H_i in a-In-Zn-O (In:Zn = 1:5) (EF at CBM, ½H₂ as reference state, 150-atom structure no. 3) was studied in HSE (remark: a learned potential made the glass; not checked against measurements), where its ΔEf of the most stable configuration among the sites, q = +1 equals -1.13 eV and its energy of formation at the most favourable site (charge -1, only the hydride included at -1) equals 0.23 eV.